DFT results

Task: estimate the r2SCAN meta-GGA result for tetragonal Zr-Mn-Ga compound ZrMnGa2 (space group P4/mmm).
Answer: 4d-projected local density of states at the Fermi level per eV per zirconium atom 0.59, 3d-projected local density of states at the Fermi level per eV per manganese atom 0.56, 4s-projected local density of states at the Fermi level per eV per gallium atom 0.030 and 4p-projected local density of states at the Fermi level per eV per gallium atom 0.15

Task: estimate the r2SCAN meta-GGA result for cubic W-Fe-Ru-Zn compound WFeRuZn (space group F-43m).
Answer: unscreened plasma frequency 2.21 eV, rms Fermi velocity ⟨v_F²⟩^(1/2) 2.10 ×10⁵ m/s and product of resistivity and mean free path 23.8 ×10⁻¹⁶ Ω m²

Task: estimate the r2SCAN meta-GGA result for tetragonal La2Pt3Al4Ge (lanthanum platinum aluminum germanide) (space group P-4m2).
Answer: average volume per atom 19.7 Å³ per atom

Task: estimate the r2SCAN+rVV10 result for monoclinic Ca6As2PBr3 (space group C2/m).
Answer: average Bader charge of Ca 1.46 e, average Bader charge of As -2.01 e, average Bader charge of P -2.05 e and average Bader charge of Br -0.89 e